Computed values

compound & symmetry & case & theory & remark & ΔE_sub [eV] \\
\hline
rhombohedral BiFeO3 & - & Re-on-Fe substitution, 1 in 8 & WC & doubtful: it includes the strain energy of another functional's geometry & 0.88 \\
Sc2InAl3N6 & P-3m1, #164 & Si-on-Al substitution (site 2 of 2), 1 in 12 & PET-OMAD-S (machine-learned potential) & - & 1.14 \\
Ge2O3 & - & S substituting for O in a sheet, 1 in 18 & rMS-RPBEl & doubtful: it includes the strain energy of another functional's geometry & 2.67 \\
In5AlN5As & P1, #1 & Cd-on-In substitution (site 3 of 5), 1 in 10 & PBEsol+D3(BJ) & doubtful: it includes the strain energy of another functional's geometry & 0.84 \\